DFT results

amorphous Se-As (36 at.% As, balance Se) by r²SCAN+rVV10 (remark: a learned potential made the glass; its conductivities tend to be high) -> Cahill-Pohl minimum thermal conductivity at room temperature 0.25 W/m·K, high-temperature minimum thermal conductivity (Cahill model) 0.25 W/m·K, compressional wave velocity 2.10 km s⁻¹, shear wave speed 1.09 km s⁻¹
amorphous zirconium titanium hafnium aluminum oxide (Zr0.33Ti0.3Hf0.23Al0.14O1.93) by r²SCAN+rVV10 (remark: a learned potential made the glass) -> Cahill-Pohl minimum thermal conductivity at room temperature 1.1 W/m·K, high-temperature minimum thermal conductivity (Cahill model) 1.2 W/m·K, compressional wave velocity 5.70 km s⁻¹, shear wave speed 3.01 km s⁻¹
amorphous silicon magnesium oxide (Si0.6Mg0.4O1.6) by r²SCAN+rVV10 (remark: a learned potential made the glass) -> Cahill-Pohl minimum thermal conductivity at room temperature 1.2 W/m·K, high-temperature minimum thermal conductivity (Cahill model) 1.4 W/m·K, compressional wave velocity 6.33 km s⁻¹, shear wave speed 3.58 km s⁻¹
amorphous bismuth tantalum oxide (Bi0.5Ta0.5O2) by r²SCAN+rVV10 (remark: a learned potential made the glass) -> Cahill-Pohl minimum thermal conductivity at room temperature 0.59 W/m·K, high-temperature minimum thermal conductivity (Cahill model) 0.61 W/m·K, compressional wave velocity 3.26 km s⁻¹, shear wave speed 1.77 km s⁻¹
amorphous SiB1.294C0.647 (density 2.098 g/cm³) by r²SCAN+rVV10 (remark: a learned potential made the glass; the alloy has partly unmixed) -> Cahill-Pohl minimum thermal conductivity at room temperature 1.4 W/m·K, high-temperature minimum thermal conductivity (Cahill model) 2.0 W/m·K, compressional wave velocity 9.03 km s⁻¹, shear wave speed 5.56 km s⁻¹
amorphous SiC0.442N0.481 (density 2.590 g/cm³) by r²SCAN+rVV10 (remark: a learned potential made the glass) -> Cahill-Pohl minimum thermal conductivity at room temperature 1.5 W/m·K, high-temperature minimum thermal conductivity (Cahill model) 2.1 W/m·K, compressional wave velocity 9.41 km s⁻¹, shear wave speed 5.88 km s⁻¹
amorphous S-Te-Se-Ge (29 at.% Te, 16 at.% Se and 15 at.% Ge, balance S) by r²SCAN+rVV10 (remark: a learned potential made the glass; its conductivities tend to be high) -> Cahill-Pohl minimum thermal conductivity at room temperature 0.27 W/m·K, high-temperature minimum thermal conductivity (Cahill model) 0.28 W/m·K, compressional wave velocity 2.32 km s⁻¹, shear wave speed 1.26 km s⁻¹
amorphous Si27Al5Zr3.5Y3.1O38.1N23.3 by r²SCAN+rVV10 (remark: a learned potential made the glass) -> Cahill-Pohl minimum thermal conductivity at room temperature 1.3 W/m·K, high-temperature minimum thermal conductivity (Cahill model) 1.6 W/m·K, compressional wave velocity 7.29 km s⁻¹, shear wave speed 4.00 km s⁻¹
amorphous zinc tin gallium oxide (Zn0.58Sn0.3Ga0.12O1.36) by r²SCAN+rVV10 (remark: a learned potential made the glass) -> Cahill-Pohl minimum thermal conductivity at room temperature 0.94 W/m·K, high-temperature minimum thermal conductivity (Cahill model) 1.0 W/m·K, compressional wave velocity 4.99 km s⁻¹, shear wave speed 2.53 km s⁻¹
amorphous tantalum hafnium silicon oxide (Ta0.48Hf0.4Si0.12O2.24) by r²SCAN+rVV10 (remark: a learned potential made the glass) -> Cahill-Pohl minimum thermal conductivity at room temperature 0.79 W/m·K, high-temperature minimum thermal conductivity (Cahill model) 0.86 W/m·K, compressional wave velocity 4.18 km s⁻¹, shear wave speed 2.29 km s⁻¹
amorphous SiTe2Se by r²SCAN+rVV10 (remark: a learned potential made the glass; its conductivities tend to be high) -> Cahill-Pohl minimum thermal conductivity at room temperature 0.23 W/m·K, high-temperature minimum thermal conductivity (Cahill model) 0.24 W/m·K, compressional wave velocity 2.14 km s⁻¹, shear wave speed 1.17 km s⁻¹
amorphous Hf54Ti24Zr22 oxide by r²SCAN+rVV10 (remark: a learned potential made the glass) -> Cahill-Pohl minimum thermal conductivity at room temperature 1.0 W/m·K, high-temperature minimum thermal conductivity (Cahill model) 1.2 W/m·K, compressional wave velocity 5.29 km s⁻¹, shear wave speed 2.77 km s⁻¹
amorphous boron germanium zirconium silicon oxide (B0.32Ge0.23Zr0.23Si0.22O1.84) by r²SCAN+rVV10 (remark: a learned potential made the glass) -> Cahill-Pohl minimum thermal conductivity at room temperature 0.87 W/m·K, high-temperature minimum thermal conductivity (Cahill model) 0.95 W/m·K, compressional wave velocity 4.49 km s⁻¹, shear wave speed 2.59 km s⁻¹
amorphous Se-Sb-Ga (23 at.% Sb and 17 at.% Ga, balance Se) by r²SCAN+rVV10 (remark: a learned potential made the glass; its conductivities tend to be high) -> Cahill-Pohl minimum thermal conductivity at room temperature 0.31 W/m·K, high-temperature minimum thermal conductivity (Cahill model) 0.31 W/m·K, compressional wave velocity 2.53 km s⁻¹, shear wave speed 1.37 km s⁻¹
amorphous Si0.798N0.202:H (16 at.% H, density 2.361 g/cm³) by r²SCAN+rVV10 (remark: a learned potential made the glass) -> Cahill-Pohl minimum thermal conductivity at room temperature 1.2 W/m·K, high-temperature minimum thermal conductivity (Cahill model) 1.5 W/m·K, compressional wave velocity 7.75 km s⁻¹, shear wave speed 4.46 km s⁻¹
amorphous silicon barium aluminum oxide (Si0.69Ba0.25Al0.06O1.72) by r²SCAN+rVV10 (remark: a learned potential made the glass) -> Cahill-Pohl minimum thermal conductivity at room temperature 0.78 W/m·K, high-temperature minimum thermal conductivity (Cahill model) 0.85 W/m·K, compressional wave velocity 4.47 km s⁻¹, shear wave speed 2.58 km s⁻¹
amorphous Te-Sb-Si (19 at.% Sb and 18 at.% Si, balance Te) by r²SCAN+rVV10 (remark: a learned potential made the glass; its conductivities tend to be high) -> Cahill-Pohl minimum thermal conductivity at room temperature 0.24 W/m·K, high-temperature minimum thermal conductivity (Cahill model) 0.24 W/m·K, compressional wave velocity 2.26 km s⁻¹, shear wave speed 1.23 km s⁻¹
amorphous aluminum titanium tellurium oxide (Al0.72Ti0.15Te0.13O1.64) by r²SCAN+rVV10 (remark: a learned potential made the glass) -> Cahill-Pohl minimum thermal conductivity at room temperature 1.2 W/m·K, high-temperature minimum thermal conductivity (Cahill model) 1.5 W/m·K, compressional wave velocity 6.70 km s⁻¹, shear wave speed 3.66 km s⁻¹
amorphous Se-S-Sb (31 at.% S and 15 at.% Sb, balance Se) by r²SCAN+rVV10 (remark: a learned potential made the glass; its conductivities tend to be high) -> Cahill-Pohl minimum thermal conductivity at room temperature 0.26 W/m·K, high-temperature minimum thermal conductivity (Cahill model) 0.26 W/m·K, compressional wave velocity 2.21 km s⁻¹, shear wave speed 1.14 km s⁻¹
amorphous gallium germanium oxide (Ga0.7Ge0.3O1.65) by r²SCAN+rVV10 (remark: a learned potential made the glass) -> Cahill-Pohl minimum thermal conductivity at room temperature 1.0 W/m·K, high-temperature minimum thermal conductivity (Cahill model) 1.1 W/m·K, compressional wave velocity 5.27 km s⁻¹, shear wave speed 2.80 km s⁻¹
amorphous Te-Ge-Se (33 at.% Ge and 28 at.% Se, balance Te) by r²SCAN+rVV10 (remark: a learned potential made the glass; its conductivities tend to be high) -> Cahill-Pohl minimum thermal conductivity at room temperature 0.27 W/m·K, high-temperature minimum thermal conductivity (Cahill model) 0.28 W/m·K, compressional wave velocity 2.37 km s⁻¹, shear wave speed 1.32 km s⁻¹
amorphous Te-S-Ge (32 at.% S and 24 at.% Ge, balance Te) by r²SCAN+rVV10 (remark: a learned potential made the glass; the alloy has partly unmixed; its conductivities tend to be high) -> Cahill-Pohl minimum thermal conductivity at room temperature 0.27 W/m·K, high-temperature minimum thermal conductivity (Cahill model) 0.28 W/m·K, compressional wave velocity 2.36 km s⁻¹, shear wave speed 1.31 km s⁻¹
amorphous silicon boron lithium oxide (Si0.54B0.4Li0.06O1.71) by r²SCAN+rVV10 (remark: a learned potential made the glass) -> Cahill-Pohl minimum thermal conductivity at room temperature 0.97 W/m·K, high-temperature minimum thermal conductivity (Cahill model) 1.1 W/m·K, compressional wave velocity 5.01 km s⁻¹, shear wave speed 2.99 km s⁻¹
amorphous As10Ge6Te76Se8 by r²SCAN+rVV10 (remark: a learned potential made the glass; its conductivities tend to be high) -> Cahill-Pohl minimum thermal conductivity at room temperature 0.23 W/m·K, high-temperature minimum thermal conductivity (Cahill model) 0.23 W/m·K, compressional wave velocity 2.17 km s⁻¹, shear wave speed 1.16 km s⁻¹